First-principles data

We ran PBEsol on HSE06 geometries on the Bi–Pt complex ($\mathrm{Bi_{Si}}$–$\mathrm{Pt_{Si}}$) in c-Si (charge 0, spin 1/2, about Cs symmetry, nucleus: Si with 3 Si at 2.34 Å and 1 Bi at 2.63 Å, 4.43 Å from the atom with the most spin) (remark: the ground state is unsure; the isotropic part lacks core polarization) and found that its ²⁹Si isotropic hyperfine coupling constant is -13.3 MHz and its anisotropic HF interaction constant b for ²⁹Si (defined by A∥ = a + 2b) is -7.62 MHz.
We ran DD-PBE0 on HSE06 geometries on the Al–B complex ($\mathrm{Al_{Si}}$–$\mathrm{B_{Si}}$) in 4H-SiC (4H polytype, charge -1, spin 1/2, on the hexagonal site of Si and the quasi-cubic site of Si, about Cs symmetry, nucleus: Si with 4 C at 1.85 to 1.90 Å, 1.86 Å from the atom with the most spin, mean of 2 alike) (remark: the isotropic part lacks core polarization) and found that its ²⁹Si isotropic hyperfine coupling constant is 25.4 MHz and its anisotropic HF interaction constant b for ²⁹Si (defined by A∥ = a + 2b) is 0.52 MHz.